DFT results

* Ca3Ni2Zn2Sb4 [P-3m1], Hg substituting for Zn, 1 in 6: PET-MAD-S 1.6 (machine-learned potential) ΔE_sub 0.79 eV
* Zr3IrN [#63], Hf at the Zr position (15-fold site), 1 in 18: PET-OMat-S (machine-learned potential) ΔE_sub -0.08 eV